Simulation summary

crystal  functional  remark  ZPE correction to the penetration barrier, from the adsorbed state [eV]
one B atom on free-standing single-layer 1H-MoS2 with an opposite-face S divacancy of minimal separation  r²SCAN+rVV10  bonds of the sheet break open; only between two bound sites, not for getting free; leaving the opening costs more  -0.01